At the HSE level, the germanium-carbon pair (Ge_Ga–C_O) in monoclinic Ga2O3 (lowest-energy structure taken separately for each charge) (remark: the supercell may bias an open shell's anisotropy; its two charges lie on unlike sites or axes; not checked against measurements) shows a transition level above the valence band top at a hydrostatic volume change of -1.5% (0/-1) of 3.476 eV, a transition level above the valence band top at a hydrostatic volume change of +1.5% (0/-1) of 3.326 eV, a transition level above the valence band top at -2% biaxial strain in the (001) plane (0/-1) of 3.462 eV, a transition level above the valence band top at +2% biaxial strain in the (001) plane (0/-1) of 3.249 eV, a transition level above the valence band top at -1% strain under uniaxial stress along [100] (0/-1) of 3.445 eV and a transition level above the valence band top at +1% strain under uniaxial stress along [100] (0/-1) of 3.354 eV.
At the r²SCAN level, the indium-aluminum pair (In_Ge–Al_Ge) in alpha-Ge (N↑ − N↓ equivalent to 1 μB at q = -1 and 0 μB at q = -2) (remark: the pair isn't bound at some charges; this method missed its lab check) shows a transition level above valence band (-1/-2) of 0.30 eV and a transition level below conduction band (-1/-2) of 0.15 eV.
According to RPBE//r²SCAN+rVV10, the etch step (*N)SiF3 + HF(g) → *NH + SiF4(g) (HF breaking the last Si-N back bond; once the site has reacted with 2 HF) on NH2/NH-terminated a-Si3N4 (4.3 NH2 nm⁻², 4.3 NH nm⁻²) (scission of the 1.67 Å bond at the Si with starting bonds Si-F 1.58, 1.58, 1.58 Å and Si-N 1.67 Å, in-plane cell area 1.16 nm²) (remark: not checked against measurements; its edge-sharing tetrahedra may be unusually reactive; one patch of a glass that a learned potential made; one site of one small amorphous model; the surface is metastable, as it has a lower form) has a reaction energy (from the separated reactants to the separated products) of -0.52 eV, a reaction energy (from the separated reactants to the adsorbed products, before desorption) of -0.33 eV and a desorption energy of the gaseous product of -0.19 eV.
According to r²SCAN+rVV10, a C atom (in C6H6N; bonded to N and 2 C) of the adsorbed product of the step OH* + aniline → NHPh* + H2O on hydroxylated (0001) surface of hexagonal La2O3 with 10.0 OH groups per nm² (adsorption density 0.83 nm⁻²) (remark: one of several forms of this termination; the surface is metastable, as it has a lower form; the product may have lower forms) has a bond length C-N of 1.36 Å, a bond length C-C of 1.42 Å and a height above the adsorbate-free surface's top heavy atom of 1.4 Å.
According to GGA-PBEsol, a single F adatom on bare MgO(100) (remark: not checked against measurements) has an adsorption energy from the free atom (negative if bound) of -2.366 eV.
At the HSE06 on r²SCAN geometries level, an O atom (bonded to 4 Zn; 3.14 Å from the defect) at interstitial H (charge +1; as a hydroxyl; nearest metals Zn at 2.3 Å, Zn at 2.4 Å, Zn at 2.6 Å, Zn at 2.7 Å and Zn at 2.8 Å) in amorphous In-Zn oxide (In:Zn = 1:5) (remark: such values missed their lab check; a learned potential made the glass; includes a lasting rearrangement of the glass) shows a quadrupole coupling C_Q of ¹⁷O of -3.40 MHz.
According to r²SCAN with half a core hole, an O atom (neighbours Ga at 1.87 Å (which has 4 O), Ga at 1.90 Å (5 O), Zn at 1.96 Å (4 O)) in amorphous Ga-Zn oxide (Ga:Zn = 1:1) (defect-free, quenched sample 2, 1 eV broadening, energy scale calibrated to ZnO's measured peak) (remark: such values missed their lab check; a learned potential made the glass) has an onset of the O K-edge absorption (where the cross-section reaches 0.25 Mb) of 532.22 eV, a centroid of the O K-edge absorption (over 528 to 548 eV) of 539.60 eV, a peak energy of the O K-edge absorption (1st of 3 peaks) of 534.7 eV, a peak energy of the O K-edge absorption (2nd of 3 peaks) of 541.9 eV and a peak energy of the O K-edge absorption (3rd of 3 peaks) of 543.9 eV.
At the PBEsol on r²SCAN geometries level, rhenium hopping between interstitial positions in TaN (P-62m, #189) (remark: not checked against measurements; may not be converged with the cell's size) shows a solution energy at the highest saddle (against bulk Re) of 11.54 eV.
At the r²SCAN level, an In atom (bonded to 6 O at 2.11 to 2.46 Å) in amorphous InGaO_x (In/Ga = 2/1) (quenched structure 4, no defects) (remark: such values missed their lab check, which had only other elements; a learned potential made the glass) shows a quadrupole coupling C_Q of ¹¹⁵In of 258 MHz and a field-gradient asymmetry η of 0.27.
At the r²SCAN level, an O atom (bonded to 1 In, 1 Ga and 1 Zn at 1.79 to 2.14 Å) in a-In–Ga–Zn–O with cation ratio In:Ga:Zn = 1:2:1 (quenched structure 6, no defects) (remark: such values missed their lab check; a learned potential made the glass) shows a quadrupole coupling C_Q of ¹⁷O of 5.85 MHz and a field-gradient asymmetry η of 0.52.
According to r²SCAN, interstitial Ca at the 90° Shockley partial in Si (Fd-3m) (Burgers vector 1/6⟨112⟩, line along ⟨110⟩, glide plane (111), core structure: glide set, with the double-period reconstruction, one defect per 15.4 Å of line) (remark: not checked against measurements) has a transition level above the bulk valence band (+2/+1, at the core) of 0.52 eV and a transition level above the bulk valence band (+2/+1, in the bulk) of 0.57 eV.
According to HSE06//r²SCAN+rVV10, the reaction N(surface) + 3/2 F2(g) → 3 F(surface) + 1/2 N2(g) on AlN(0001), with three F for every four top Al atoms, after replacing 1.0 N per nm² by 3 F each (1.00 nm² cell) (remark: not checked against measurements; a rebuilt layer, which a real surface needn't reach; the polar slab has an unscreened field) has a mean reaction energy (from zero up to this coverage) of -11.49 eV.
At the r²SCAN+rVV10 level, a C atom (in C11H19O2; bonded to 4 C; one of 2 alike) of reacted 2,2,6,6-tetramethyl-3,5-heptanedione (enol) (split into C11H19O2 (on Hf) and H (on O)) on (-111)-oriented monoclinic HfO2 after surface hydroxylation (2.3 × 10¹⁴ terminal and 2.3 × 10¹⁴ bridging OH groups/cm²) (adsorption density 0.57 nm⁻²) (remark: other products may be lower) shows a shortest bond length C-C of 1.53 Å, a longest bond length C-C of 1.54 Å and a height above the adsorbate-free surface's top heavy atom of 2.5 Å.
At the harmonic transition-state theory on optB88-vdW//rev-vdW-DF2 level, the reaction HfH(NH2)CpCl* → Hf(NH2)CpCl* + H* on Hf/N-terminated HfN(100) (remark: the same calculation in rev-vdW-DF2 missed its lab check on barriers) shows a log10 of the forward rate constant in s⁻¹ (200 °C) of 3.8, a log10 of the forward rate constant in s⁻¹ (300 °C) of 5.5, a log10 of the forward rate constant in s⁻¹ (400 °C) of 6.7 and a log10 of the backward rate constant in s⁻¹ (300 °C, per site at unit coverages) of 10.6.
At the HSE level, extra H atom at an interstitial site near the amorphous La2O3/amorphous SiO2 interface (distance to interface 1 = 4.2 Å, in a-SiO2, CN(O) = 1 at q = +1, CN(Si) = 1 at q = -1, E_F - E_VBM(a-La2O3) = 0, μ referenced to H2 molecules) (remark: one site in one model; not checked against measurements) shows a formation energy (charge 0) of 2.26 eV.
At the r²SCAN level, an H atom (neighbours Ga at 1.70 Å (which has 4 O), In at 2.04 Å (2 O); nearest O at 2.54 and 2.68 Å) at an O vacancy holding one H (charge 0; as H on metal; the missing O was bonded to 1 In, 1 Ga and 1 Zn; nearest metals Ga at 1.7 Å, Zn at 1.9 Å, In at 2.5 Å, In at 3.7 Å and In at 3.9 Å) in a-In–Ga–Zn–O with cation ratio In:Ga:Zn = 2:1:1 (remark: a learned potential made the glass; it may ionize in a larger cell; this form is never the stable one in HSE06) shows a net s spin on the atom (in its PAW sphere) of 0.020 electrons.
According to HSE06 on r²SCAN geometries, a Ga atom (bonded to 4 O at 1.81 to 1.89 Å) (the higher in coupling of 2 such) in amorphous GaZnO_x (Ga/Zn = 1/2) (quenched structure 4, no defects) (remark: such values missed their lab check; a learned potential made the glass) has a quadrupole coupling C_Q of ⁷¹Ga of 15.6 MHz.
At the r²SCAN+rVV10 level, the band of the O-H stretch of OH bonded to two Al (one mode per cell) at the reacting site after the step O-H* + O-Hf(OH)3* → (O)2Hf(OH)2* + H2O (earlier: HfCl4 binds at O-H and loses Cl as HCl, then H2O replaces the grafted group's Cl with OH, releasing HCl (three times)) on hydroxylated α-Al2O3(0001), with 15.3 bridging OH per nm² (1.4 nm² cell) (remark: the product may have lower forms) shows a mean length of the stretching bonds of 0.962 Å and a Cartesian force constant between the bond's two atoms (along the bond) of 49.0 eV/Å².
According to PBEsol ΔSCF on HSE06 geometries, an O atom (bonded to 2 Si at 1.66 Å with an angle of 165°; 3.2 Å from the defect's centre; 2.8 Å into the amorphous SiO2 from the SiO2/HfO2 interface nearest the channel's lower face) at a Si dangling bond (backed by two Ge and one Si) with added F (charge 0; at the Si0.75Ge0.25/SiO2 interface at the channel's lower face) in a stack of HfO2/SiO2 on strained Si0.75Ge0.25(001) lattice-matched in plane to Si (remark: atoms' shifts narrowly missed their lab check; one small model of the interface; the alloy is an ordered stand-in) has a core-level O 1s binding-energy shift (relative to the same atom without the defect) of -0.05 eV, an initial-state part of the O 1s shift (relative to the same atom without the defect) of -0.15 eV and a final-state (screening) part of the O 1s shift (relative to the same atom without the defect) of 0.10 eV.
According to HSE06 on r²SCAN+rVV10 geometries, the bilayer with HfSe2 below and HfSSe above, AbC AcB stacking, HfSSe layered S-Hf-Se from the bottom (stacking listed bottom to top, anions in uppercase, layers strained to a common in-plane lattice constant) (remark: not checked against measurements) has a calculated band gap of 1.15 eV.
According to harmonic transition-state theory on optB88-vdW//rev-vdW-DF2, the reaction NbBr5* → NbBr4* + Br* on Si-terminated NbSi2(10-12) precovered with 16.9 Nb per nm² (1.53 nm² cell) (remark: the same calculation in rev-vdW-DF2 missed its lab check on clean surfaces' barriers; the surface itself rearranges; a bond is so stretched that an adsorbate may be little more than its pieces; the layer rearranges into a lower form than its reference; an adsorbed state may be short-lived; it may split as it lands; counts from the reactant's rearranged layer; the layer is metastable; only an estimate, as no saddle converged; may be too fast, as any rise to the separated fragments isn't counted) has a log10 of the forward rate constant in s⁻¹ (200 °C) of 12.1, a log10 of the forward rate constant in s⁻¹ (300 °C) of 12.1 and a log10 of the forward rate constant in s⁻¹ (400 °C) of 12.2.
According to r²SCAN ΔSCF on r²SCAN+rVV10 geometries, an N atom (in C4H12HfN2; bonded to 2 C and Hf, and to Zn of the surface) of the adsorbed product of the step Hf(NMe2)3* → Hf(NMe2)2* + NMe2* (earlier: Hf(NMe2)4 dissociates at its bond to NMe2) on InGaZnO4 (amorphous, bare surface) (adsorption density 0.86 nm⁻²) (remark: its lab check passed, but had no case like this; one small patch, and a learned potential made the glass; the product may have lower forms) has a core-level N 1s binding energy (from the vacuum level of the adsorbate-free surface, calibrated to one measured line) of 404.03 eV.
At the DD-PBE0 on HSE06 geometries level, Ni on Ge's site in rutile GeO2 (P42/mnm) (charge -2, spin 1, about D2h symmetry, nucleus: Ni with 6 O at 1.99 to 2.01 Å, part of the defect and with the most spin) shows a net spin on the atom (in its Voronoi cell) of 1.735 electrons.
According to r²SCAN on PBEsol geometries, fluorine atoms randomly occupying tungsten lattice sites in W (Im-3m, #229) (defect-to-lattice-site ratio 12.0:100) (remark: the lattice partly rebuilt itself on relaxing) has a density of states at the Fermi level of 0.50 states/(eV atom).